{"formula": "Pd3Ca2O5", "sg": "P4_2/nmc, no. 137", "xc": "r2SCAN", "net spin moment [μ_B/atom]": 0.00}
{"formula": "ZnKH3", "sg": "P2_12_12_1, no. 19", "xc": "r2SCAN", "net spin moment [μ_B/atom]": 0.00}
{"formula": "Hf7Y2N10", "sg": "C2/m, no. 12", "xc": "r2SCAN", "net spin moment [μ_B/atom]": 0.00}
{"formula": "InN", "sg": "F-43m", "xc": "HSE06", "net spin moment [μ_B/atom]": 0.00}
{"formula": "Sn2Pd2SmPr3O14", "sg": "C2/m, no. 12", "xc": "r2SCAN", "remark": "4f moments left out", "net spin moment [μ_B/atom]": 0.00}
{"formula": "GaNi2ReTi2", "sg": "Cmcm, no. 63", "xc": "r2SCAN", "remark": "the magnetic order is undecided", "net spin moment [μ_B/atom]": 0.00}
{"formula": "SnCdO3", "sg": "R3c, no. 161", "xc": "HSE06", "net spin moment [μ_B/atom]": 0.00}
{"formula": "V8C7", "sg": "P4_332, no. 212", "xc": "r2SCAN", "net spin moment [μ_B/atom]": 0.00}
{"formula": "V3P2O8", "sg": "R-3m, no. 166", "xc": "HSE06", "net spin moment [μ_B/atom]": 0.00}
{"formula": "SnBaS3", "sg": "Pnma, no. 62", "xc": "r2SCAN+rVV10", "net spin moment [μ_B/atom]": 0.00}
{"formula": "Al7Cu16LaCa5", "sg": "Cm, no. 8", "xc": "r2SCAN", "net spin moment [μ_B/atom]": 0.00}
{"formula": "W3GaInO12", "sg": "P2_13, no. 198", "xc": "PBEsol", "net spin moment [μ_B/atom]": 0.00}